Computed values

Q: What does r2SCAN+rVV10 give for the reaction MoO2Cl2 → MoO2Cl* + Cl* at a full inhibitor layer of trimethoxy(phenyl)silane (bound by SiPh(OMe)3 → SiC9H13O3* + ½ H2; 1.3 per nm²) on bare Mo(110) slab (lateral cell area: 1.54 nm²) (remark: not checked against measurements; an unconfirmed saddle)?
A: The transition-state level, with the zero of energy at the separated reactants is -4.63 eV and the activation energy E_a referenced to the adsorbed state is 0.22 eV.

Task: estimate the rev-vdW-DF2//r2SCAN+rVV10 result for the reaction Ru(EtCp)2 → C14H17Ru* + H* (by C-H scission; Ru(EtCp)2 = bis(ethylcyclopentadienyl)ruthenium) at a full inhibitor layer of 2,2,6,6-tetramethyl-3,5-heptanedione (enol) (bound by Hthd → C11H19O2* + ½ H2; 1.3 per nm²), less one molecule per cell, on bare Cu(111) slab (lateral cell area: 1.48 nm²) (remark: not checked against measurements; an unconfirmed saddle; the inhibitors move aside, over an unknown barrier).
Answer: transition-state level, with the zero of energy at the separated reactants 0.70 eV, activation energy E_a referenced to the adsorbed state 1.70 eV and increase in TS energy caused by the inhibitor, relative to the uninhibited surface, each at its best site 0.36 eV